{"compound": "the aqueous cleavage of the Si-N bond of SiH2(NH2)-NHSiH3 (a cluster model of hydrogen-rich nitride or polysilazane) by HF with H3O⁺", "system": "3 further explicit waters, etchant at 1 mol/L, its parts already together, associative path", "method": "r²SCAN-D4/SMD//B3LYP-D4", "remark": "this method missed its lab check; probably overstates the barrier, as another protonated group would leave first; ωB97M-V's Si-N barriers are far below those from measured etch rates", "activation free energy at 25 °C (largest rise from the reactants or any earlier minimum) [kJ/mol]": 21.9, "log10(k_Eyring/s⁻¹) per bond at 25 °C with 1 mol/L pre-associated etchant": 9.0}
{"compound": "the aqueous cleavage of the Si-N bond of Si(NHSiH3)2(OH)-NHSiH3 (a cluster model of silicon nitride) by water (helped by NH4⁺)", "system": "3 further explicit waters, etchant at 1 mol/L, an alternative to the lowest path found, associative path", "method": "LC-ωPBE-D3(BJ)/SMD//B3LYP-D4", "remark": "this method missed its lab check; ωB97M-V's Si-N barriers are far below those from measured etch rates", "activation free energy at 25 °C (largest rise from the reactants or any earlier minimum) [kJ/mol]": 96.4}
{"compound": "the aqueous cleavage of the Ti-O bond of Ti(OH)3-OTi(OH)3 (a cluster model of TiO2) by H2PO4⁻", "system": "3 further explicit waters, etchant at 1 mol/L, a second alternative to the lowest path found, a path on which the metal first binds the new group", "method": "r²SCAN-D4/SMD//B3LYP-D4", "remark": "this method missed its lab check; the metal has fewer neighbors than in many solids, so may react far more easily than its film; the metal may hold too few waters; ωB97M-V's barriers on metals are below measured ones; forms with a further bridge, which can be much lower, were left out", "activation free energy at 25 °C (largest rise from the reactants or any earlier minimum) [kJ/mol]": 61.5}
{"compound": "the aqueous cleavage of the Sn-O bond of Sn(CH3)(OH)2-OSn(OH)2CH3 (a cluster model of a tin-oxo resist) by HF2⁻", "system": "3 further explicit waters, etchant at 1 mol/L, a path on which the metal first binds the new group", "method": "ωB97M-V/SMD//B3LYP-D4", "remark": "this method missed its lab check; the metal has fewer neighbors than in many solids, so may react far more easily than its film; the metal may hold too few waters; ωB97M-V's barriers on metals are below measured ones; forms with a further bridge, which can be much lower, were left out", "activation free energy at 25 °C (largest rise from the reactants or any earlier minimum) [kJ/mol]": 30.9, "per-bond log10 TST rate (rate in s⁻¹) for 1 M etchant at T = 25 °C": 7.4}
{"compound": "oxidation by aqueous H2O2 of the Ge–H bond in SiGe modeled as a GeH(SiH3)F–H cluster", "system": "3 further explicit waters, etchant at 1 mol/L, a second alternative to the lowest path found, multistep oxidation", "method": "ωB97M-V/SMD//B3LYP-D4", "remark": "this method missed its lab check; rough, as a constrained structure stands in for a saddle; a closed shell was kept, though an open one is lower; probably too high, as this functional overestimates saddles with a long O-O bond; ωB97M-V's barriers for Ge and SiGe are far above those from measured etch rates", "activation free energy at 25 °C (largest rise from the reactants or any earlier minimum) [kJ/mol]": 175.8}
{"compound": "Si(NH2)3–NHBH2 + H2O (aqueous Si–N cleavage, SiBN cluster model)", "system": "3 further explicit waters, in pure water, an alternative to the lowest path found, associative path", "method": "LC-ωPBE-D3(BJ)/SMD//B3LYP-D4", "remark": "this method missed its lab check; ωB97M-V's Si-N barriers are far below those from measured etch rates", "activation free energy at 25 °C (largest rise from the reactants or any earlier minimum) [kJ/mol]": 109.4}
{"compound": "aqueous cleavage of the Si-Si bond of Si(BH3⁻)(SiH3)(OH)-SiH3 (a cluster model of silicon with boron) by HF2⁻", "system": "3 further explicit waters, etchant at 1 mol/L, direct path with no adduct", "method": "DLPNO-CCSD(T)/CBS//B3LYP-D4 plus ωB97M-V/SMD solvation", "remark": "this method missed its lab check; continuum solvation is poor at so high a charge", "activation free energy at 25 °C (largest rise from the reactants or any earlier minimum) [kJ/mol]": 95.1, "per-bond log10 TST rate (rate in s⁻¹) for 1 M etchant at T = 25 °C": -3.9}
{"compound": "Si–O bond cleavage in Si(OH)F2-OSiH3 (SiO2 cluster model) by HF with HCl in aqueous solution", "system": "3 further explicit waters, etchant at 1 mol/L, its parts already together, associative path", "method": "r²SCAN-D4/SMD//B3LYP-D4", "remark": "this method missed its lab check", "activation free energy at 25 °C (largest rise from the reactants or any earlier minimum) [kJ/mol]": 42.3, "log10(k_Eyring/s⁻¹) per bond at 25 °C with 1 mol/L pre-associated etchant": 5.4}
{"compound": "the aqueous oxidation of the Si-Ge bond of Si(OSiH3)2(GeH3)-GeH3 (a cluster model of SiGe under its native oxide) by peracetic acid", "system": "3 further explicit waters, etchant at 1 mol/L, multistep oxidation", "method": "ωB97M-V/C-PCM//B3LYP-D4", "remark": "this method missed its lab check; ωB97M-V's barriers for Ge and SiGe are far above those from measured etch rates", "activation free energy at 25 °C (largest rise from the reactants or any earlier minimum) [kJ/mol]": 95.6, "per-bond log10 TST rate (rate in s⁻¹) for 1 M etchant at T = 25 °C": -4.0}
{"compound": "the aqueous cleavage of the Sn-N bond of Sn(OH)3-NHSn(OH)3 (a cluster model of the oxidised surface of a nitride of Sn) by HF", "system": "3 further explicit waters, etchant at 1 mol/L, a path on which the metal first binds the new group", "method": "r²SCAN-D4/SMD//B3LYP-D4", "remark": "this method missed its lab check; the metal has fewer neighbors than in many solids, so may react far more easily than its film; the metal may hold too few waters; ωB97M-V's barriers on metals are below measured ones; forms with a further bridge, which can be much lower, were left out", "activation free energy at 25 °C (largest rise from the reactants or any earlier minimum) [kJ/mol]": 56.8, "per-bond log10 TST rate (rate in s⁻¹) for 1 M etchant at T = 25 °C": 2.8}
{"compound": "the aqueous cleavage of the Si-C bond of Si(OH)3-CH2SiH3 (a cluster model of SiC or SiCO) by OH⁻", "system": "3 further explicit waters, etchant at 1 mol/L, associative path", "method": "LC-ωPBE-D3(BJ)/SMD//B3LYP-D4", "remark": "this method missed its lab check", "activation free energy at 25 °C (largest rise from the reactants or any earlier minimum) [kJ/mol]": 110.6, "per-bond log10 TST rate (rate in s⁻¹) for 1 M etchant at T = 25 °C": -6.6}
{"compound": "the aqueous cleavage of the Ge-H bond of Ge(GeH3)F2-H (a cluster model of germanium) by HF2⁻", "system": "3 further explicit waters, etchant at 1 mol/L, associative path", "method": "ωB97M-V/SMD//B3LYP-D4", "remark": "this method missed its lab check; ωB97M-V's barriers for Ge and SiGe are far above those from measured etch rates", "activation free energy at 25 °C (largest rise from the reactants or any earlier minimum) [kJ/mol]": 108.4, "per-bond log10 TST rate (rate in s⁻¹) for 1 M etchant at T = 25 °C": -6.2, "log10 k_Eyring (second order, per bond, k in L mol⁻¹ s⁻¹, dilute limit, 25 °C)": -6.2}
{"compound": "the aqueous cleavage of the Sn-O bond of Sn(CH3)(OH)2-OSn(OH)2CH3 (a cluster model of a tin-oxo resist) by NH3", "system": "3 further explicit waters, etchant at 1 mol/L, an alternative to the lowest path found, a path on which the metal first binds the new group", "method": "r²SCAN-D4/SMD//B3LYP-D4", "remark": "this method missed its lab check; the metal has fewer neighbors than in many solids, so may react far more easily than its film; the metal may hold too few waters; ωB97M-V's barriers on metals are below measured ones; forms with a further bridge, which can be much lower, were left out", "activation free energy at 25 °C (largest rise from the reactants or any earlier minimum) [kJ/mol]": 26.9}
{"compound": "aqueous cleavage of the B-O bond of [B(OH)2F-OSiH3]⁻ (a cluster model of borosilicate glass) by water (helped by H3PO4)", "system": "3 further explicit waters, etchant at 1 mol/L, dissociative path", "method": "ωB97M-V/C-PCM//B3LYP-D4", "remark": "this method missed its lab check", "activation free energy at 25 °C (largest rise from the reactants or any earlier minimum) [kJ/mol]": 27.1, "per-bond log10 TST rate (rate in s⁻¹) for 1 M etchant at T = 25 °C": 8.0}
{"compound": "the aqueous cleavage of the Si-O bond of SiH3-OH by HF with H3O⁺", "system": "3 further explicit waters, etchant at 1 mol/L, its parts already together, associative path", "method": "ωB97M-V/C-PCM//B3LYP-D4", "remark": "this method missed its lab check", "activation free energy at 25 °C (largest rise from the reactants or any earlier minimum) [kJ/mol]": 47.2, "log10(k_Eyring/s⁻¹) per bond at 25 °C with 1 mol/L pre-associated etchant": 4.5}
{"compound": "acetic acid-induced Si–O scission in Si(OSiH3)2(OH)-OSiH3 (a cluster mimicking SiO2) in aqueous medium", "system": "3 further explicit waters, etchant at 1 mol/L, associative path", "method": "LC-ωPBE-D3(BJ)/SMD//B3LYP-D4", "remark": "this method missed its lab check", "activation free energy at 25 °C (largest rise from the reactants or any earlier minimum) [kJ/mol]": 80.4, "per-bond log10 TST rate (rate in s⁻¹) for 1 M etchant at T = 25 °C": -1.3}
{"compound": "the aqueous cleavage of the Si-F bond of Si(OSiH3)(OH)2-F (a cluster model of fluorinated SiO2) by water", "system": "3 further explicit waters, in pure water, an alternative to the lowest path found, associative path", "method": "LC-ωPBE-D3(BJ)/SMD//B3LYP-D4", "remark": "this method missed its lab check", "activation free energy at 25 °C (largest rise from the reactants or any earlier minimum) [kJ/mol]": 72.3}
{"compound": "aqueous oxidation of the Si-Si bond of Si(GeH3)(SiH3)(OH)-SiH3 (a cluster model of SiGe) by peracetic acid", "system": "3 further explicit waters, etchant at 1 mol/L, an alternative to the lowest path found, multistep oxidation", "method": "PBE0-D3(BJ)/SMD//B3LYP-D4", "remark": "this method missed its lab check", "activation free energy at 25 °C (largest rise from the reactants or any earlier minimum) [kJ/mol]": 79.9}
{"compound": "splitting of Si(CH3)(OH)2–OSiH3 (a cluster mimicking low-k organosilica) at the Si–O bond by NH2O⁻ under aqueous conditions", "system": "3 further explicit waters, etchant at 1 mol/L, associative path", "method": "PBE0-D3(BJ)/SMD//B3LYP-D4", "remark": "this method missed its lab check", "activation free energy at 25 °C (largest rise from the reactants or any earlier minimum) [kJ/mol]": 65.4, "per-bond log10 TST rate (rate in s⁻¹) for 1 M etchant at T = 25 °C": 1.3}
{"compound": "Ge–Si bond oxidation by peracetic acid (PAA) in water for the Ge(OSiH3)2(SiH3)-SiH3 cluster model of SiGe beneath its native oxide", "system": "3 further explicit waters, etchant at 1 mol/L, multistep oxidation", "method": "r²SCAN-D4/SMD//B3LYP-D4", "remark": "this method missed its lab check; ωB97M-V's barriers for Ge and SiGe are far above those from measured etch rates", "activation free energy at 25 °C (largest rise from the reactants or any earlier minimum) [kJ/mol]": 73.0, "per-bond log10 TST rate (rate in s⁻¹) for 1 M etchant at T = 25 °C": 0.0}
{"compound": "aqueous cleavage of the Si-O bond of Si(CH=CH2)(OH)2-OSiH3 (a cluster model of a low-k film or a silane's monolayer) by HF", "system": "3 further explicit waters, etchant at 1 mol/L, associative path", "method": "ωB97M-V/C-PCM//B3LYP-D4", "remark": "this method missed its lab check", "activation free energy at 25 °C (largest rise from the reactants or any earlier minimum) [kJ/mol]": 67.5, "per-bond log10 TST rate (rate in s⁻¹) for 1 M etchant at T = 25 °C": 1.0}
{"compound": "the aqueous cleavage of the Si-Si bond of SiH(GeH3)(SiH3)-SiH3 (a cluster model of SiGe) by OH⁻", "system": "3 further explicit waters, etchant at 1 mol/L, associative path", "method": "PBE0-D3(BJ)/SMD//B3LYP-D4", "remark": "this method missed its lab check", "activation free energy at 25 °C (largest rise from the reactants or any earlier minimum) [kJ/mol]": 67.1, "per-bond log10 TST rate (rate in s⁻¹) for 1 M etchant at T = 25 °C": 1.0}
{"compound": "the aqueous cleavage of the Si-Si bond of Si(OH)-Si under the dimer of a nine-atom cage cut from Si(100) and capped with H (a cluster model of silicon) by water", "system": "3 further explicit waters, in pure water, an alternative to the lowest path found, associative path", "method": "ωB97M-V/SMD//B3LYP-D4", "remark": "this method missed its lab check", "activation free energy at 25 °C (largest rise from the reactants or any earlier minimum) [kJ/mol]": 90.9}
{"compound": "Si-H oxidation of SiH2F-H by H2O2(aq)", "system": "3 further explicit waters, etchant at 1 mol/L, multistep oxidation", "method": "PBE0-D3(BJ)/SMD//B3LYP-D4", "remark": "this method missed its lab check", "activation free energy at 25 °C (largest rise from the reactants or any earlier minimum) [kJ/mol]": 86.4, "per-bond log10 TST rate (rate in s⁻¹) for 1 M etchant at T = 25 °C": -2.3}